First-principles data

With DFT-r2SCAN, we obtain for LiBe2GaSe4 [I-42m] an electronic permittivity by r2SCAN of 5.67.